Within LAK on r2SCAN geometries, an O atom (bonded to 3 In and 1 Ga; 2.97 Å from the defect) at an O vacancy holding two H (charge +2; as one H on metal and a hydroxyl; the missing O was bonded to 4 In; nearest metals In at 2.1 Å, In at 2.2 Å, In at 2.3 Å, In at 2.6 Å and In at 3.6 Å) in a-InGaO (In:Ga = 2:1) (remark: such values missed their lab check; a learned potential made the glass) is found to have an oxygen-17 quadrupolar coupling C_Q of 2.03 MHz.
An O atom (bonded to 4 In; to 3 In without the defect; 3.94 Å from the defect) at interstitial H (charge -1; as H on metal; nearest metals In at 1.8 Å, In at 1.9 Å, In at 3.2 Å, In at 3.3 Å and In at 3.4 Å) in amorphous In2O3 was studied in LAK on r2SCAN geometries (remark: such values missed their lab check; a learned potential made the glass; usually not the lowest form at this charge; includes a lasting rearrangement of the glass), where its oxygen-17 quadrupolar coupling C_Q equals 1.81 MHz.
An O atom (bonded to 4 In at 2.09 to 2.33 Å) in amorphous indium gallium zinc oxide with an atomic ratio of In:Ga:Zn = 3:1:1 (defect-free, quenched sample 3) was studied in r²SCAN (remark: such values missed their lab check; a learned potential made the glass), where its oxygen-17 quadrupolar coupling C_Q equals -1.92 MHz and its electric-field-gradient (EFG) asymmetry η equals 0.53.
An O atom (bonded to 2 In and 1 Zn; 3.20 Å from the defect) at an O vacancy (charge 0; the missing O was bonded to 4 In; nearest metals In at 1.7 Å, In at 2.1 Å, In at 2.2 Å, In at 2.4 Å and Ga at 3.4 Å) in amorphous indium gallium zinc oxide with an atomic ratio of In:Ga:Zn = 3:1:2 was studied in LAK on r2SCAN geometries (remark: such values missed their lab check; a learned potential made the glass; includes a lasting rearrangement of the glass), where its oxygen-17 quadrupolar coupling C_Q equals 5.35 MHz.
An O atom (bonded to 3 Ga at 1.87 to 1.98 Å) (the lower in coupling of 2 such) in a-InGaO (In:Ga = 1:5) (defect-free, quenched sample 1) was studied in r²SCAN (remark: such values missed their lab check; a learned potential made the glass), where its oxygen-17 quadrupolar coupling C_Q equals 6.33 MHz and its electric-field-gradient (EFG) asymmetry η equals 0.19.
Within LAK on r2SCAN geometries, an O atom (bonded to 3 Ga; 1.89 Å from the defect) at an O vacancy (charge 0; the missing O was bonded to 3 Ga; nearest metals Ga at 1.3 Å, Ga at 1.8 Å, Ga at 1.9 Å, Ga at 3.2 Å and Ga at 3.4 Å) in Ga2O3 in the amorphous state (remark: such values missed their lab check; a learned potential made the glass; includes a lasting rearrangement of the glass) is found to have an oxygen-17 quadrupolar coupling C_Q of 4.28 MHz.
An O atom (bonded to 1 In and 3 Zn; 3.52 Å from the defect) at interstitial H (charge +1; as a hydroxyl; nearest metals Zn at 2.2 Å, Ga at 2.3 Å, In at 2.4 Å, In at 2.6 Å and Zn at 2.7 Å) in InGaZnO4 in the amorphous state was studied in HSE06 on r2SCAN geometries (remark: such values missed their lab check; a learned potential made the glass), where its oxygen-17 quadrupolar coupling C_Q equals 1.92 MHz.
Within r²SCAN, an O atom (bonded to 2 In and 1 Ga at 1.84 to 2.18 Å) in amorphous In-Ga-Zn oxide (In:Ga:Zn = 4:1:1) (defect-free, quenched sample 3) (remark: such values missed their lab check; a learned potential made the glass) is found to have an oxygen-17 quadrupolar coupling C_Q of 6.26 MHz and an electric-field-gradient (EFG) asymmetry η of 0.36.
An O atom (bonded to 2 In and 1 Ga; to 3 In and 1 Ga without the defect; 2.44 Å from the defect) at an O vacancy (charge +2; the missing O was bonded to 4 In; nearest metals In at 2.1 Å, In at 2.2 Å, In at 2.5 Å, In at 2.7 Å and Ga at 3.7 Å) in amorphous In-Ga oxide (In:Ga = 1:1) was studied in HSE06 on r2SCAN geometries (remark: such values missed their lab check; a learned potential made the glass; the sign means little, as η is near 1), where its oxygen-17 quadrupolar coupling C_Q equals 4.73 MHz.
An O atom (bonded to 3 In and 1 Zn; 3.40 Å from the defect) at an O vacancy (charge +2; the missing O was bonded to 4 In; nearest metals In at 2.0 Å, In at 2.1 Å, In at 2.3 Å, In at 2.6 Å and In at 3.4 Å) in amorphous In-Zn oxide (In:Zn = 2:1) was studied in HSE06 on r2SCAN geometries (remark: such values missed their lab check; a learned potential made the glass), where its oxygen-17 quadrupolar coupling C_Q equals 3.41 MHz.
An O atom (bonded to 2 In and 1 Ga; 3.76 Å from the defect) at interstitial H (charge -1; as H on metal; nearest metals Ga at 1.8 Å, Zn at 1.9 Å, In at 2.0 Å, Ga at 3.3 Å and Zn at 3.7 Å) in amorphous indium gallium zinc oxide with an atomic ratio of In:Ga:Zn = 2:2:1 was studied in LAK on r2SCAN geometries (remark: such values missed their lab check; a learned potential made the glass; usually not the lowest form at this charge), where its oxygen-17 quadrupolar coupling C_Q equals 4.69 MHz.
An O atom (bonded to 3 Ga; 3.86 Å from the defect) at interstitial H (charge +1; as a hydroxyl; nearest metals Ga at 2.5 Å, Zn at 2.5 Å, In at 3.0 Å, Ga at 3.4 Å and In at 3.4 Å) in amorphous indium gallium zinc oxide with an atomic ratio of In:Ga:Zn = 1:4:1 was studied in r²SCAN (remark: such values missed their lab check; a learned potential made the glass), where its oxygen-17 quadrupolar coupling C_Q equals 4.89 MHz and its electric-field-gradient (EFG) asymmetry η equals 0.26.
Within LAK on r2SCAN geometries, an O atom (bonded to 2 Ga and 1 Zn; 3.22 Å from the defect) at interstitial H (charge -1; as a hydroxyl; nearest metals Ga at 2.3 Å, Ga at 2.4 Å, Ga at 2.4 Å, Ga at 2.9 Å and Ga at 3.0 Å) in amorphous Ga-Zn oxide (Ga:Zn = 5:1) (remark: such values missed their lab check; a learned potential made the glass; metals trap two of the electrons, and in HSE06 such forms are almost never as stable as charge +1) is found to have an oxygen-17 quadrupolar coupling C_Q of 4.96 MHz.
Within LAK on r2SCAN geometries, an O atom (bonded to 4 Zn; 3.06 Å from the defect) at an O vacancy holding one H (charge +1; as H on metal; the missing O was bonded to 1 In and 2 Zn; nearest metals Zn at 1.8 Å, In at 2.0 Å, Zn at 3.0 Å, Zn at 3.1 Å and Ga at 3.1 Å) in amorphous indium gallium zinc oxide with an atomic ratio of In:Ga:Zn = 1:1:4 (remark: such values missed their lab check; a learned potential made the glass) is found to have an oxygen-17 quadrupolar coupling C_Q of 3.03 MHz.
Within r²SCAN, an O atom (bonded to 2 In and 2 Zn; 3.60 Å from the defect) at an O vacancy (charge 0; the missing O was bonded to 1 In, 1 Ga and 1 Zn; nearest metals Ga at 1.5 Å, In at 1.7 Å, Zn at 2.3 Å, In at 3.2 Å and Zn at 3.4 Å) in amorphous indium gallium zinc oxide with an atomic ratio of In:Ga:Zn = 4:2:3 (remark: such values missed their lab check; a learned potential made the glass) is found to have an oxygen-17 quadrupolar coupling C_Q of 2.50 MHz and an electric-field-gradient (EFG) asymmetry η of 0.30.
Within HSE06 on r2SCAN geometries, an O atom (bonded to 4 In; 2.97 Å from the defect) at an O vacancy holding one H (charge +1; as H on metal; the missing O was bonded to 2 In and 1 Zn; nearest metals Zn at 1.9 Å, In at 1.9 Å, In at 2.1 Å, Zn at 3.4 Å and Zn at 3.5 Å) in a-InZnO (In:Zn = 1:1) (remark: such values missed their lab check; a learned potential made the glass) is found to have an oxygen-17 quadrupolar coupling C_Q of 0.73 MHz.
Within HSE06 on r2SCAN geometries, an O atom (bonded to 1 In, 1 Ga and 2 Zn; 3.06 Å from the defect) at interstitial H (charge -1; as H on metal; nearest metals Zn at 1.6 Å, Zn at 1.9 Å, Zn at 2.8 Å, Zn at 3.0 Å and In at 3.1 Å) in amorphous indium gallium zinc oxide with an atomic ratio of In:Ga:Zn = 2:1:3 (remark: such values missed their lab check; a learned potential made the glass; the structure isn't a minimum in HSE06; usually not the lowest form at this charge) is found to have an oxygen-17 quadrupolar coupling C_Q of -2.66 MHz.
An O atom (bonded to 4 In; 3.17 Å from the defect) at an O vacancy holding one H (charge +1; as H on metal; the missing O was bonded to 4 In; nearest metals In at 1.9 Å, In at 2.3 Å, In at 2.3 Å, In at 2.4 Å and In at 3.8 Å) in amorphous indium gallium zinc oxide with an atomic ratio of In:Ga:Zn = 5:1:6 was studied in HSE06 on r2SCAN geometries (remark: such values missed their lab check; a learned potential made the glass; the sign means little, as η is near 1), where its oxygen-17 quadrupolar coupling C_Q equals -1.66 MHz.
Within HSE06 on r2SCAN geometries, an O atom (bonded to 2 In and 2 Zn at 1.92 to 2.17 Å) in amorphous In-Ga-Zn oxide (In:Ga:Zn = 2:1:1) (defect-free, quenched sample 1) (remark: such values missed their lab check; a learned potential made the glass; the sign means little, as η is near 1) is found to have an oxygen-17 quadrupolar coupling C_Q of -1.45 MHz.
Within HSE06 on r2SCAN geometries, an O atom (bonded to 3 In and 1 Ga; 2.72 Å from the defect) at an O vacancy holding two H (charge 0; as two H on metals; the missing O was bonded to 1 In and 2 Ga; nearest metals Ga at 1.9 Å, Ga at 2.0 Å, In at 2.3 Å, In at 3.2 Å and Ga at 3.2 Å) in a-InGaO (In:Ga = 3:1) (remark: such values missed their lab check; a learned potential made the glass) is found to have an oxygen-17 quadrupolar coupling C_Q of -2.99 MHz.
An O atom (bonded to 2 In and 1 Zn; 3.99 Å from the defect) at an O vacancy holding one H (charge -1; as H on metal; the missing O was bonded to 2 In and 2 Zn; nearest metals Zn at 1.9 Å, Zn at 2.0 Å, In at 2.2 Å, In at 2.4 Å and Zn at 3.3 Å) in a-InZnO (In:Zn = 1:2) was studied in LAK on r2SCAN geometries (remark: such values missed their lab check; a learned potential made the glass; it may ionize in a larger cell; metals trap two of the electrons, and in HSE06 such forms are almost never as stable as charge +1; the sign means little, as η is near 1), where its oxygen-17 quadrupolar coupling C_Q equals -1.90 MHz.
An O atom (bonded to 3 In and 1 Ga; 3.03 Å from the defect) at an O vacancy (charge 0; the missing O was bonded to 2 In and 1 Ga; nearest metals In at 1.7 Å, In at 1.8 Å, Ga at 2.2 Å, In at 3.6 Å and Zn at 3.8 Å) in amorphous In-Ga-Zn oxide (In:Ga:Zn = 10:1:1) was studied in LAK on r2SCAN geometries (remark: such values missed their lab check; a learned potential made the glass; it may ionize in a larger cell), where its oxygen-17 quadrupolar coupling C_Q equals -2.10 MHz.
An O atom (bonded to 4 Zn at 1.93 to 2.39 Å) in a-InZnO (In:Zn = 1:3) (defect-free, quenched sample 2) was studied in LAK on r2SCAN geometries (remark: such values missed their lab check; a learned potential made the glass), where its oxygen-17 quadrupolar coupling C_Q equals -1.18 MHz.
Within HSE06 on r2SCAN geometries, an O atom (bonded to 3 In and 1 Zn; 3.94 Å from the defect) at interstitial H (charge -1; as a hydroxyl; nearest metals Zn at 2.4 Å, Zn at 2.5 Å, Zn at 2.8 Å, In at 2.9 Å and Ga at 2.9 Å) in amorphous indium gallium zinc oxide with an atomic ratio of In:Ga:Zn = 1:3:2 (remark: such values missed their lab check; a learned potential made the glass; metals trap two of the electrons, and in HSE06 such forms are almost never as stable as charge +1) is found to have an oxygen-17 quadrupolar coupling C_Q of 3.32 MHz.
An O atom (bonded to 1 Ga and 2 Zn; 3.86 Å from the defect) at interstitial H (charge +1; as a hydroxyl; nearest metals Zn at 2.3 Å, Ga at 2.5 Å, In at 2.7 Å, Zn at 2.8 Å and Ga at 3.0 Å) in amorphous indium gallium zinc oxide with an atomic ratio of In:Ga:Zn = 1:2:1 was studied in HSE06 on r2SCAN geometries (remark: such values missed their lab check; a learned potential made the glass; includes a lasting rearrangement of the glass), where its oxygen-17 quadrupolar coupling C_Q equals 5.82 MHz.
Within HSE06 on r2SCAN geometries, an O atom (bonded to 2 In and 1 Ga at 1.88 to 2.15 Å) in amorphous indium gallium zinc oxide with an atomic ratio of In:Ga:Zn = 2:1:2 (defect-free, quenched sample 1) (remark: such values missed their lab check; a learned potential made the glass) is found to have an oxygen-17 quadrupolar coupling C_Q of 4.27 MHz.
Within HSE06 on r2SCAN geometries, an O atom (bonded to 1 In and 3 Zn at 1.93 to 2.14 Å) in a-InZnO (In:Zn = 1:5) (defect-free, quenched sample 2) (remark: such values missed their lab check; a learned potential made the glass) is found to have an oxygen-17 quadrupolar coupling C_Q of 1.73 MHz.